Calculated properties

With harmonic transition-state theory on RPBE//rev-vdW-DF2, we obtain for the reaction Ni(EtCp)2* → Ni(EtCp)* + (EtCp)* on Al/Ni-terminated NiAl(110) precovered with 4.9 C2H5 per nm² (1.64 nm² cell) (remark: only an estimate, as no saddle converged; may be too fast, as any rise to the separated fragments isn't counted) a log10 γ (reaction probability per gas-phase collision with the surface, no blocking by the layer, 300 °C) of -36.5.

Calculations on the point defect Hg(Mg) in periclase (magnesium monoxide) (charge -1, spin 1/2, about Oh symmetry, nucleus: Mg with 6 O at 2.10 to 2.13 Å, 2.97 Å from the atom with the most spin, mean of 12 alike) with r2SCAN on HSE06 geometries (remark: the isotropic part lacks core polarization) yield a ²⁵Mg isotropic hyperfine coupling constant of -1.07 MHz and an anisotropic ²⁵Mg hyperfine coupling constant b (A∥ = a + 2b) of -0.10 MHz.

Calculations on an O atom (bonded to 2 In and 1 Zn at 1.87 to 2.13 Å) in amorphous In-Zn-O with In:Zn = 2:1 (defect-free, quenched sample 3) with HSE06 on r2SCAN geometries (remark: such values missed their lab check; a learned potential made the glass) yield a ¹⁷O quadrupole coupling C_Q (eQV_zz/h) of 4.94 MHz.

Calculations on CoCp2 adsorbed on bare InP(110) (coverage 0.68 per nm², intact) with r2SCAN+rVV10 yield a shortest C_ads–In_surf bond distance of 2.52 angstrom, a maximum adsorption-induced Co–C bond length change of 0.058 angstrom and a maximum adsorption-induced C–C bond length change of 0.031 angstrom.

Calculations on gaseous TeCl(OtBu) (name: (tert-butoxo)chlorotellurium) with binary-encounter-Bethe (BEB) theory on G0W0 levels//ωB97X-D3(BJ) (remark: not checked against measurements) yield a total ionization cross section at an incident electron energy of 10 eV of 0.531 Å², a total ionization cross section at an incident electron energy of 12 eV of 1.30 Å², a total ionization cross section at an incident electron energy of 15 eV of 3.76 Å², a total ionization cross section at an incident electron energy of 20 eV of 8.74 Å², a total ionization cross section at an incident electron energy of 30 eV of 15.7 Å² and a total ionization cross section at an incident electron energy of 50 eV of 21.0 Å².

Calculations on one impact of a neutral 25 eV Ar atom on α-cristobalite SiO2(101) slab bearing 4.9 fluorine atoms per square nanometer (incident along the normal, aimed at a point 0.1 Å from the highest Si atom, on a line that passes 0.72 Å from F 1.3 Å above the top and 0.10 Å from Si 0.1 Å below the top, slab at 0 K) with r2SCAN+rVV10 on r2SCAN geometries (remark: not checked against measurements; one trajectory, not a mean) yield a total-energy difference, final state (relaxed slab, departed species at rest) minus initial state (undisturbed slab, free projectile) of 3.91 eV.

Calculations on an O atom (bonded to 2 In and 2 Zn at 2.01 to 2.17 Å) in amorphous In-Zn oxide (In:Zn = 1:2) (defect-free, quenched sample 6) with HSE06 on r2SCAN geometries (remark: such values missed their lab check; a learned potential made the glass) yield a ¹⁷O quadrupole coupling C_Q (eQV_zz/h) of -1.25 MHz.

Calculations on the (Al(Zr)–Si(Hf)) defect complex in ordered Hf0.5Zr0.5O2 (#7) (polar orthorhombic phase, Hf and Zr in alternate (001) planes, charge 0, spin 1/2, about C1 symmetry, nucleus: Zr with 7 O at 2.03 to 2.33 Å, 3.58 Å from the atom with the most spin) with r2SCAN on HSE06 geometries (remark: a lower, rearranged state exists) yield a C_Q(⁹¹Zr) of -33.0 MHz and a net unpaired spin inside the atomic Voronoi polyhedron of -0.002 electrons.

With BEEF-vdW on rev-vdW-DF2 geometries, we obtain for an ordered monolayer of the amine C18H39N (R-NH2 → RNH2*, R = octadecyl) on adsorbate-free β-phase Ga2O3(010) (remark: not checked against measurements; the uncoated surface has a lower, rebuilt form; a small difference, which magnifies errors; at one density or more, includes a rearrangement of the surface) a reaction energy ΔE_r per molecule inserted into the monolayer (from 1.46 to 2.91 molecules/nm², negative if downhill) of -2.3 eV and a reaction energy ΔE_r per molecule inserted into the monolayer (from 2.91 to 4.37 molecules/nm², negative if downhill) of -1.9 eV.

Calculations on CH3CHNCH3 adsorbed on Al-terminated Ni2Al3(10-11) with rev-vdW-DF2 (remark: this method missed its lab check on binding energies) yield a Gibbs adsorption energy within the harmonic approximation at 200 °C and 10 Pa of -0.90 eV, a Gibbs adsorption energy within the harmonic approximation at 300 °C and 10 Pa of -0.62 eV and a Gibbs adsorption energy within the harmonic approximation at 400 °C and 10 Pa of -0.34 eV.

Calculations on a Ga dangling bond with three N back-bonds plus an added Cl atom near the interface between SiO2 and the polar faces of GaN (0.6 Å into the GaN from interface 1, the Ga face, (0001), of GaN against SiO2) with HISS (remark: one site in one model; a lower structure may be missing; the passivant also bonds to other atoms; the passivant doesn't stay bonded at the defect; the defect moves or rebonds away from this site; the same calculation in HSE06 missed its lab check) yield a (+2/0) charge transition level above the VBM of GaN of 0.26 eV.

With PBE0-D3(BJ)/SMD//B3LYP-D4, we obtain for Si-N bond scission by aqueous HF in Si(OH)3-NHSiH3 (a model cluster for Si3N4) (6 further explicit waters, etchant at 1 mol/L, associative path) (remark: this method missed its lab check; the change with temperature is unreliable; ωB97M-V's Si-N barriers are far below those from measured etch rates) a log10 of the per-bond transition state theory rate in s⁻¹ at 80 °C in 1 M etchant of 3.4.

Calculations on a single P adatom on bare WC(0001), ending in W with transition-state theory on r2SCAN+rVV10 (remark: this method missed its lab check on barriers) yield a rate constant k_hop(25 °C) per path, easiest direction of 130 s⁻¹, a rate constant k_hop(100 °C) per path, easiest direction of 16000 s⁻¹, a rate constant k_hop(250 °C) per path, easiest direction of 3.9e+06 s⁻¹ and a rate constant k_hop(400 °C) per path, easiest direction of 8.3e+07 s⁻¹.

Calculations on Br segregant at the N-terminated Cu(111)/TiN(111) coincidence interface (one solute atom per 0.66 nm², matched at 4:3 surface cells, rotated by 30°, TiN strained by -2.4% and -2.4%) with r²SCAN (remark: this method missed its lab check; an idealized interface, with no sites tried inside the TiN) yield a free-surface minus interface segregation energy per solute atom (Rice-Wang, negative = embrittling), with the solute on the Cu fracture surface of -4.12 eV and a ΔW_sep per unit area, solute staying with the Cu slab on separation of -0.99 J/m².

Calculations on the reaction Mo((CH3)3CN)2(N(CH3)2)2* → Mo((CH3)3CN)2(N(CH3)2)* + N(CH3)2* on Mo(321) precovered with 3.0 N(CH3)2 per nm² (1.67 nm² cell) with r2SCAN+rVV10//rev-vdW-DF2 (remark: the same calculation in rev-vdW-DF2 missed its lab check on clean surfaces' barriers; it binds differently on the clean surface) yield a transition-state destabilisation relative to the clean surface, both energies referenced to the gas (positive = less stable) of 5.06 eV.

With transition-state theory with Eckart tunneling on ωB97M-V//ωB97X-D3(BJ), we obtain for the gas-phase silylation Cu(iPr-amd) + SiHCl3 → Cu(SiCl3) + HiPr-amd (HiPr-amd: N,N'-diisopropylacetamidine, iPr-amd: N,N'-diisopropylacetamidinate) (remark: not checked against measurements; overstated, as the saddle lies below the reactants; the pair may be trapped as a complex) a log10 P_rxn (per collision, T = 100 °C, high-pressure limit) of -2.1, a log10 P_rxn (per collision, T = 200 °C, high-pressure limit) of -3.0, a log10 P_rxn (per collision, T = 300 °C, high-pressure limit) of -3.6 and a log10 P_rxn (per collision, T = 400 °C, high-pressure limit) of -3.9.

With r2SCAN+rVV10//rev-vdW-DF2, we obtain for the reaction ZrCp2Cl2* + AlI3* → ZrCp2Cl* + AlClI3* on Al-terminated D023-ZrAl3(110) (remark: this method puts whole depositions too far uphill) a reaction energy for separately adsorbed reactants and products of 0.62 eV.

With HSE, we obtain for O vacancy close to the GaN(0001)/Al2SiO5 interface (1.5 Å into the amorphous Al2SiO5 from interface 2, the N face, (000-1), of GaN against Al2SiO5, at a site bonded to 2 Al + 1 Si) (remark: one site in one model; one charge is only metastable; the defect moves or rebonds away from this site; its rebonding leaves an atom further out short of a bond; a lower structure may be missing; this method missed its lab check; includes rebonding) a configuration coordinate displacement ΔQ for the +2/0 transition of 13.8 amu^½ Å.

Calculations on the vapor-phase conversion of InHCl2 and SiH4 into InH2Cl and SiH3Cl by exchange of ligands with r2SCAN-D4//ωB97X-D3(BJ) (remark: not checked against measurements) yield a Δ_rH(298 K) of 21.8 kJ/mol.

With RPBE, we obtain for Ge at the Ru(0001)/Si-terminated 3C-SiC(111) coincidence interface (one solute atom per 0.76 nm², matched at 4:3 surface cells, rotated by 30°, SiC strained by 1.4% and 1.4%) (remark: the same calculation in r2SCAN missed its lab check; an idealized interface, with no sites tried inside the SiC; includes a transfer of charge that parted faces wouldn't have) a free-surface minus interface segregation energy per solute atom (Rice-Wang, negative = embrittling), with the solute on the SiC fracture surface of -1.04 eV.

Calculations on solid Fe(C6H6O)(CO)3 (C6H6O has SMILES C=c1ccoc1=C) (molecular crystal, space group P2/c, 4 formula units per primitive cell) with rev-vdW-DF2 (remark: this method missed its lab check on differences between like compounds; melting and decomposition are ignored; this method overstates metal-organics' vapor pressures, on average over tenfold; this functional's sublimation energies depend on the pseudopotentials) yield a vapour pressure at -25 °C expressed as log₁₀(p/Pa) of -0.2, a vapour pressure at 25 °C expressed as log₁₀(p/Pa) of 2.4, a vapour pressure at 75 °C expressed as log₁₀(p/Pa) of 4.3 and a sublimation temperature T_sub at a vapour pressure of 1 mmHg of 292 K.

With GGA-PBEsol, we obtain for the band of the antisymmetric C-H stretch of CH3 bonded to N (mixed with the C-H stretch of CH3 bonded to N; the 3rd highest in wavenumber of 3 such; 2 modes per cell) at the reacting site after the step Hf(NMe2)4 → Hf(NMe2)3* + NMe2* on Ru(0001) with 0.25 ML of O in hcp hollows, (2×2) (1.0 nm² cell) (remark: not checked against measurements; the product may have lower forms) an IR intensity per cell from the dynamic dipole normal to the surface of 6.7 km/mol.

Calculations on the (Mn(Ga)–V(Ga)) defect complex in wurtzite gallium mononitride (#186) (charge 0, spin 5/2, about Cs symmetry, nucleus: N with 3 Ga at 1.92 to 1.93 Å, 3.86 Å from the atom with the most spin, mean of 2 alike) with HSE (remark: may be spin-contaminated) yield an a_iso(¹⁴N) of 7.31 MHz, a ¹⁴N anisotropic hyperfine constant b (A∥ = a + 2b) of 7.60 MHz, a C_Q(¹⁴N) of 4.18 MHz, a η_Q of 0.05, a net unpaired spin inside the atomic Voronoi polyhedron of 0.841 electrons and a site-projected net spin of s character (PAW sphere) of 0.023 electrons.

With HSE, we obtain for the point defect V(C) in β-carborundum (net spin 1 μB at charge +1 and 0 μB at charge 0) a transition level ε(+/0) measured from the VBM of 1.82 eV and a transition level ε(+/0) measured down from the CBM of 0.41 eV.

Calculations on a Zn atom (with a share of the trapped electrons; neighbours O at 1.98, 2.02 and 2.11 Å; nearest metal In at 2.62 Å; 1.27 Å from the defect) at an O vacancy (charge 0; the missing O was bonded to 2 In and 1 Zn; nearest metals Zn at 1.3 Å, In at 2.1 Å, In at 2.2 Å, Ga at 2.9 Å and Ga at 3.0 Å) in amorphous multicomponent oxide with In, Ga and Zn cations in a mole ratio of 2:1:3 with r²SCAN (remark: not checked against measurements; a learned potential made the glass; with the core hole its sign may differ) yield an initial-state contribution to the Zn 1s binding energy shift from the average over Zn atoms in the defect-free film of 1.06 eV and a defect-induced initial-state shift in the Zn 1s binding energy of the same atom of 0.57 eV.

With HSE, we obtain for a Ga vacancy near the interface of SiO2 on the polar faces of Al0.25Ga0.75N (5.8 Å into the Al0.25Ga0.75N from interface 1, the metal face, (0001), of Al0.25Ga0.75N against SiO2, at a site bonded to 4 N) (remark: one site in one model; a metastable level; a broken-symmetry spin state; this method missed its lab check) a (+1/0) charge transition level above the VBM of Al0.25Ga0.75N of 0.64 eV, a conduction band minimum of Al0.25Ga0.75N minus the (+1/0) charge transition level of 3.07 eV, a (+1/0) charge transition level above the VBM of amorphous SiO2 of 1.54 eV and a thermodynamic transition level (+1/0), energy below the conduction band minimum of amorphous SiO2 of 5.93 eV.

With r2SCAN+rVV10 on rescaled r2SCAN geometries, we obtain for I migration by the interstitial mechanism in Al (Fm-3m) (at rest I takes a site of Al and pushes that atom out) (remark: not checked against measurements; the small cell strains the interstitial, raising its energy; the small cell strains the saddle, raising its energy; a lower path may have been missed; reaching this path from the most stable site may cost more) a migration barrier for 3D diffusion without ZPE correction of 0.97 eV and a migration energy E_m for three-dimensional diffusion including r2SCAN ZPE of 0.97 eV.

Calculations on gaseous Sc(NEtMe)2(OH)⁺ (doublet, rearranged, cation of: bis(ethylmethylamido)(hydroxo)scandium) with ωB97X-D3(BJ) yield a zero-point energy E_ZP of 6.332 eV.

With rev-vdW-DF2, we obtain for 2L CaI2 (parallel, AbC AbC) (sites lettered from the bottom, anions in capitals) (remark: not checked against measurements) a calculated E_gap of 3.69 eV.

With RPBE, we obtain for Pt diffusion along the fcc Cu Σ3[1-10](111) STGB (remark: the same calculation in r2SCAN missed its lab check) a segregation energy from the energetically most favorable site in bulk copper (negative if exothermic) of 0.01 eV.

Calculations on a C atom (in C8H20N3W; bonded to N and 3 C; one of 2 alike) of the adsorbed product of the step N-W(NtBu)2(NMe2)* + NH3 → N-W(NtBu)2(NH2)* + HNMe2 (earlier: W(NtBu)2(NMe2)2 binds at N-H and loses NMe2 as HNMe2) on β-Si3N4(0001) with 6.0 NH2 and 6.0 NH per nm² (coverage 0.67 per nm²) with r2SCAN ΔSCF on r2SCAN+rVV10 geometries (remark: not checked against measurements; the product may have lower forms) yield a core-level C 1s binding-energy shift (relative to C bonded to N and 3 C in gaseous W(NtBu)2(NMe2)2) of -0.84 eV, an initial-state part of the C 1s shift (relative to C bonded to N and 3 C in gaseous W(NtBu)2(NMe2)2) of -0.14 eV and a final-state (screening) part of the C 1s shift (relative to C bonded to N and 3 C in gaseous W(NtBu)2(NMe2)2) of -0.70 eV.

Calculations on an O vacancy with added N near the interface of amorphous La2O3 on amorphous HfO2 (0.5 Å into the amorphous HfO2 from interface 1) with r²SCAN (remark: one site in one model; a lower structure may be missing; not checked against measurements) yield a DFT reaction energy of passivation against N2 molecules, E_F at mid-gap in amorphous La2O3 (negative values exothermic) of -0.35 eV and a passivation energy relative to NH3 less 3/2 H2, E_F at midgap of amorphous La2O3 (negative if exothermic) of 0.64 eV.